Computed values

[MACE-MPA-0 (machine-learned potential)] Nb₈Mo₆FeNi (space group Fmmm): compression modulus = 229 GPa
[PET-OMat-S (machine-learned potential)] GeSi₁₃ (space group Cm): compression modulus = 85 GPa
[DFT-PBEsol] Ta₂VRh₃Ni₆ (space group C2/m): compression modulus = 257 GPa
[DFT-PBEsol] Ti₄CoPd (space group P4/mmm): compression modulus = 157 GPa
[Stillinger-Weber (force field)] Hg₄S₂SeTe (space group Amm2): compression modulus = 56 GPa
[DFT-PBEsol] Rh8Sn (space group I4/mmm): compression modulus = 262 GPa
[PET-MAD-S 1.6 (machine-learned potential)] Ca₅Ag (space group C2/m): compression modulus = 23 GPa
[DFT-HSE06] InGaAsP (space group P1): compression modulus = 65 GPa